pristine tungsten (110) substrate, In atom (bonded to 4 W of the surface) of reacted InCl3 (split into In (on W) and 3 × Cl (on W)), θ = 0.88 nm⁻² by PBEsol ΔSCF on r2SCAN+rVV10 geometries (remark: not checked against measurements; other products may be lower) => core-level In 3d5/2 binding-energy shift (relative to In bonded to 3 Cl in gaseous InCl3, after adding the adsorbate-free surface's work function) -4.97 eV
(100)-oriented Si0.5Ge0.5 with a bare surface (tilted dimers, p(2×2) superstructure), In atom (in CH3In; bonded to C, and to Si and Ge of the surface) of reacted InMe3 (split into CH3In (on Ge and Si), CH3 (on Ge) and CH3 (on Si)), θ = 0.82 nm⁻² by HSE06 ΔSCF on r2SCAN+rVV10 geometries (remark: not checked against measurements; one random arrangement of the alloy; other products may be lower) => core-level In 3d5/2 binding-energy shift (relative to In bonded to 3 C in gaseous InMe3) -1.13 eV
hydroxylated bixbyite In2O3(111), with 3.4 bridging OH per nm², surface In atom (bonded to 5 O, and to S of the adsorbate; 1.4 Å below the adsorbate-free surface's top heavy atom; one of 2 alike) beside the adsorbed product of the step OH* + H2S → SH* + H2O, coverage 0.56 per nm² by r2SCAN ΔSCF on r2SCAN+rVV10 geometries (remark: its lab check passed, but had no case like this; the product may have lower forms) => core-level In 3d5/2 binding-energy shift (relative to the substrate's own line) 0.21 eV, initial-state part of the In 3d5/2 shift (relative to the substrate's own line) 0.21 eV, final-state (screening) part of the In 3d5/2 shift (relative to the substrate's own line) 0.00 eV
α-cristobalite SiO2 (101) with silanol number αOH = 4.9 nm⁻² (single silanols), In atom (in C4H10InO3; bonded to O and C, and to 2 O of the surface) of the adsorbed product of the step O-InEt2* + O3 → O-InEt(OOOEt)* (earlier: InEt3 binds at O-H and loses Et as C2H6), θ = 0.61 nm⁻² by PBEsol ΔSCF on r2SCAN+rVV10 geometries (remark: not checked against measurements; the product may have lower forms) => core-level In 3d5/2 binding-energy shift (relative to In bonded to 3 C in gaseous InEt3) 0.67 eV
bare InP (110) substrate, surface In atom (bonded to 3 P, and to Cl of the adsorbate; 0.3 Å below the adsorbate-free surface's top heavy atom) beside reacted Si2Cl6 (split into Cl5Si2 (on P) and Cl (on In)), θ = 0.68 nm⁻² by r2SCAN ΔSCF on r2SCAN+rVV10 geometries (remark: its lab check passed, but had no case like this; other products may be lower) => core-level In 3d5/2 binding-energy shift (relative to the substrate's own line) 0.08 eV, initial-state part of the In 3d5/2 shift (relative to the substrate's own line) -0.21 eV, final-state (screening) part of the In 3d5/2 shift (relative to the substrate's own line) 0.29 eV
zinc-blende ZnS(110), with one H2S for each top Zn, a third of them split into SH and H, In atom (in C2H6In; bonded to 2 C, and to 2 S of the surface) of the adsorbed product of the step S-H* + InMe3 → S-InMe2* + CH4, coverage 0.82 per nm² by HSE06 ΔSCF on r2SCAN+rVV10 geometries (remark: not checked against measurements; the surface is metastable, as it has a lower form; the product may have lower forms) => core-level In 3d5/2 binding-energy shift (relative to In bonded to 3 C in gaseous InMe3) -1.06 eV
hydroxylated (0001) slab of wurtzite ZnO (bridging OH: 5.6 nm⁻²), In atom (in C5H13InNO; bonded to C and O, and to 2 O of the surface) of the adsorbed product of the step O-InMe(dmp)* + H2O → O-In(OH)(dmp)* + CH4 (earlier: InMe2(dmp) binds at O-H and loses Me as CH4; dmp = 3-dimethylaminopropyl), θ = 0.92 nm⁻² by r2SCAN ΔSCF on r2SCAN+rVV10 geometries (remark: not checked against measurements; the slab has an unscreened polarization field; the product may have lower forms) => core-level In 3d5/2 binding-energy shift (relative to In bonded to 3 C and N in gaseous InMe2(dmp)) -1.74 eV, initial-state part of the In 3d5/2 shift (relative to In bonded to 3 C and N in gaseous InMe2(dmp)) -0.77 eV, final-state (screening) part of the In 3d5/2 shift (relative to In bonded to 3 C and N in gaseous InMe2(dmp)) -0.97 eV